Computed values

anatase (TiO2), substitutional Cu impurity at the Ti site, charge -2, spin 1/2, about C2v symmetry, nucleus: Ti with 6 O at 1.85 to 2.01 Å, 3.72 Å from the atom with the most spin, mean of 2 alike | DD-PBE0 on HSE06 geometries (remark: hardly checked against measurements for such a metal) | isotropic part of the ⁴⁷Ti hyperfine tensor -0.81 MHz | dipolar hyperfine constant T for ⁴⁷Ti (A∥ = a_iso + 2T) -0.34 MHz